With r²SCAN on HSE06 geometries, we obtain for a complex of a gallium substitutional on silicon and a gallium substitutional on silicon in zincblende SiGe [No. 216] (an ordered alloy, charge -1, spin 1/2, about C2v symmetry, nucleus: Ga with 4 Ge at 2.42 to 2.45 Å, part of the defect, 2.44 Å from the atom with the most spin, mean of 2 alike) (remark: the cell is far too small for this state; the isotropic part lacks core polarization; in a test radical the isotropic part was over 25% off the all-electron value) a ⁶⁹Ga isotropic hyperfine coupling of -16.9 MHz and a ⁶⁹Ga anisotropic hyperfine parameter b (A∥ = a + 2b) of 16.1 MHz.